Calculated properties

- rhombohedral ordered Ba$_{0.5}$Ca$_{0.5}$LaIn$_2$ (R-3m): r²SCAN real part of the relative permittivity at 633 nm -10, imaginary part of the dielectric function at 633 nm 24
- tetragonal Ga$_2$Zn$_2$Sr (I4/mmm): r²SCAN real part of the relative permittivity at 633 nm 3.9, imaginary part of the dielectric function at 633 nm 12
- NdTe3 (Cmcm): r2SCAN+rVV10 real part of the relative permittivity at 633 nm -2.2, imaginary part of the dielectric function at 633 nm 2.7
- orthorhombic CuPd$_3$La$_4$ (Pmm2): r²SCAN real part of the relative permittivity at 633 nm -1.9, imaginary part of the dielectric function at 633 nm 15